Calculated properties

ωB97M-V//ωB97X-D3(BJ) predicts that gaseous Mo(acac)3 (name: tris(acetylacetonato)molybdenum) has a Mo(4d) character of the hole left by vertical ionisation of 72 %, an O(2p) character of the hole left by vertical ionisation of 18 %, a C(2p) character of the hole left by vertical ionisation of 7 % and an rms radius of the hole orbital for vertical ionization of 1.6 Å.